According to r²SCAN, SrCu₂Ge₂ [I4/mmm, No. 139] has an abs. cross section per particle volume (small sphere in water, 400–700 nm) of 17 μm²/μm³ and an abs. cross section per particle volume (small sphere in water, 700–1350 nm) of 12 μm²/μm³.
According to r²SCAN, Ti₅Nb₅Ge₆ [Amm2, No. 38] has an abs. cross section per particle volume (small sphere in water, 400–700 nm) of 12 μm²/μm³ and an abs. cross section per particle volume (small sphere in water, 700–1350 nm) of 4.7 μm²/μm³.
At the r²SCAN level, Ba₂PdAu₄Ge₃ [P4̄m2, No. 115] shows an abs. cross section per particle volume (small sphere in water, 400–700 nm) of 20 μm²/μm³ and an abs. cross section per particle volume (small sphere in water, 700–1350 nm) of 8.3 μm²/μm³.
At the r²SCAN level, YRhSn [P6̄2m, No. 189] shows an abs. cross section per particle volume (small sphere in water, 400–700 nm) of 12 μm²/μm³ and an abs. cross section per particle volume (small sphere in water, 700–1350 nm) of 5.9 μm²/μm³.